DFT results

the reaction Mo(OH)* + H* → Mo* + H2O* on Mo(110) by optB88-vdW//rev-vdW-DF2 (remark: the same calculation in rev-vdW-DF2 missed its lab check; the saddle is only one stage's, and another may be higher; DFT didn't follow the whole path) -> activation barrier from the separately adsorbed reactants 1.47 eV
Ru(CH₃)* + H* -> Ru* + CH₄* on ruthenium(0001) by optB88-vdW//rev-vdW-DF2 (remark: the same calculation in rev-vdW-DF2 missed its lab check; only an estimate, as no saddle converged) -> activation barrier from the separately adsorbed reactants 0.84 eV
the reaction HCOOH* + F* → HCOO* + HF* on Rh(111) by optB88-vdW//rev-vdW-DF2 (remark: the same calculation in rev-vdW-DF2 missed its lab check; a lower minimum lies just before the saddle; the top lies below the separated reactants or products) -> activation barrier from the separately adsorbed reactants -0.25 eV
H transfer from adsorbed CH₃OH to adsorbed acac, giving Hacac* + CH₃O*, on Ir(111), Hacac: acetylacetone (enol), acac: acetylacetonate by optB88-vdW//rev-vdW-DF2 (remark: the same calculation in rev-vdW-DF2 missed its lab check; the top lies below the separated reactants or products) -> activation barrier from the separately adsorbed reactants 0.09 eV
the reaction Ti(N(CH3)2)2Cl2* + AlI2* → Ti(N(CH3)2)2Cl* + AlClI2* on Al-terminated Al3Ti(110) by r²SCAN+rVV10//rev-vdW-DF2 (remark: the same calculation in rev-vdW-DF2 missed its lab check; further bonds break past the saddle) -> activation barrier from the separately adsorbed reactants 0.54 eV